Calculated properties

At the DFT-LDA level, tetragonal Mg₂AgGaSe₄ (magnesium silver gallium selenide) (I-42m) shows an electron band mass of 0.12 m₀. At the PET-MAD-S 1.6+D3(BJ) (machine-learned potential) level, triclinic BaV₂F₁₂ (barium vanadium fluoride) (P1) shows an E_form of -3.27 eV atom⁻¹.